Calculated properties

Calculations on a two-dimensional (2D) nanosheet of GeSSe (+1.2% in-plane uniaxial strain perpendicular to the shortest lattice vector) with DFT (LDA) yield a min. optical phonon freq. at Γ (imag. as negative) of 126.1 cm⁻¹.

Calculations on ZrVN<sub>2</sub> (P4/mmm, no. 123) with SevenNet-l3i5 (machine-learned potential) yield an E<sub>form</sub> of -1.24 eV atom⁻¹.

Calculations on ordered Sr<sub>0.5</sub>Ca<sub>0.5</sub>Hg<sub>2</sub>Bi<sub>2</sub> (P2/m, no. 10) with PW91 (remark: doubtful) yield a density of states within about 0.2 eV of the Fermi energy of 0.361 states/eV per atom.

In the lab, unstrained ZrO2 (tetragonal, P42/nmc) shows a static permittivity of 26 (ceramic, 298 K, at 100 kHz). With DFT-PBEsol, we obtain for tetragonal ZrO<sub>2</sub> (uniaxial [110] strain of +2%) an ε<sub>s</sub> of 65.4.

With SevenNet-l3i5 (machine-learned potential), we obtain for AlNbO<sub>2</sub> (R-3m, no. 166) an average volume per atom of 10.1 Å3/atom.

Calculations on WGeSi (Cm, no. 8) with DFT-PBEsol yield a d<sub>min</sub>(W–first shell) of 2.587 Å and a largest W–ligand distance in the first coordination shell of 2.719 Å.

With SevenNet-l3i5 (machine-learned potential), we obtain for CdHfO<sub>3</sub> (R32, no. 155) an E<sub>form</sub> of -2.51 eV atom⁻¹.

With DFT-HSE06, we obtain for Sr<sub>2</sub>ScBiO<sub>6</sub> (P4/mmm, no. 123) (remark: doubtful: the step to a band edge, which was taken from another method's bands, may not hold here) a calculated minimum direct band gap of 1.058 eV.

With PET-MAD-S 1.6 (machine-learned potential), we obtain for Sn<sub>3</sub>SeTe<sub>2</sub> (P-3m1, no. 164) an E<sub>form</sub> of -0.32 eV atom⁻¹.

With SevenNet-0 (machine-learned potential), we obtain for Ba3ZrTi2Se9 (P4mm) (-1.2% biaxial strain in the (100) plane) an average volume per atom of 27.7 Å3/atom.

Calculations on ordered PbSe<sub>0.5</sub>Te<sub>0.5</sub> (P4/mmm, no. 123) with PET-OMAD-S (machine-learned potential) yield an average volume per atom of 31.1 Å3/atom.

Calculations on Pd4SiGe (P-6m2) (on the lattice of Co4SiGe) with DFT-PBEsol yield a ⟨d<sub>NN</sub>⟩ of 2.308 Å and a mean radius of the first coordination shell around the palladium site of 2.504 Å.